DFT results

Compound, Case, Theory, Remark, "log₁₀ of the net reaction rate per surface site (s⁻¹) at 150 °C, side reactions ignored", "log₁₀ of the net reaction rate per surface site (s⁻¹) at 250 °C, side reactions ignored", "log₁₀ of the net reaction rate per surface site (s⁻¹) at 350 °C, side reactions ignored", "log₁₀ of the net reaction rate per surface site (s⁻¹) at 450 °C, side reactions ignored"
methylated amorphous SiO₂ with 2.8 Si-CH₃/nm² and 1.4 OH/nm² (model of SiOCH), "reaction O-H* + SiH3(NSi2H6) → O-SiH3* + disilazane, in-plane cell area 1.45 nm², pressure of the gas 10 Pa", transition-state theory on rev-vdW-DF2//r2SCAN+rVV10, this method missed its lab check on sticking probabilities; one patch of a glass that a learned potential made; the slab may have a lower form, -6.0, -5.1, -4.5, -4.0